First-principles data

According to r2SCAN on HSE06 geometries, substitutional F on the O site complexed with a N vacancy in disilicon dinitride oxide [Cmc21] (charge +1, spin 1/2, about C1 symmetry, nucleus: N with 3 Si at 1.70 to 1.71 Å, 1.7 Å from the atom with the most spin) (remark: this charge is never the stable one) has a ¹⁴N nuclear quadrupole coupling constant of -2.16 MHz and a spin density integrated over the atom's Voronoi cell of 0.044 electrons.
According to r2SCAN on HSE06 geometries, a vacancy of B next to a vacancy of N in h-BN [P63/mmc] (at the measured lattice, charge -1, spin 1/2, about C2v symmetry, nucleus: N with 3 B at 1.43 to 1.47 Å, 2.49 Å from the atom with the most spin, mean of 2 alike) has a ¹⁴N nuclear quadrupole coupling constant of -0.08 MHz and a spin density integrated over the atom's Voronoi cell of 0.019 electrons.
According to r2SCAN on HSE06 geometries, substitutional Al on the Si site complexed with substitutional C on the Si site in β-trisilicon tetranitride (charge 0, spin 1/2, about C1 symmetry, nucleus: N with 2 Si at 1.71 Å and 1 Al at 1.84 Å, 2.71 Å from the atom with the most spin) has a ¹⁴N nuclear quadrupole coupling constant of 0.90 MHz and a spin density integrated over the atom's Voronoi cell of 0.138 electrons.
At the r2SCAN on HSE06 geometries level, a N interstitial in gallium(III) nitride (charge +1, spin 1, about Cs symmetry, nucleus: N with 4 Ga at 1.91 to 1.96 Å, 2.87 Å from the atom with the most spin, mean of 4 alike) shows a ¹⁴N nuclear quadrupole coupling constant of 0.47 MHz and a spin density integrated over the atom's Voronoi cell of 0.034 electrons.
According to r2SCAN on HSE06 geometries, a N antisite on the Al site in aluminium nitride (charge -1, spin 1/2, about Cs symmetry, nucleus: N with 4 Al at 1.80 to 2.22 Å, 2.7 Å from the atom with the most spin) has a ¹⁴N nuclear quadrupole coupling constant of -0.34 MHz and a spin density integrated over the atom's Voronoi cell of 0.029 electrons.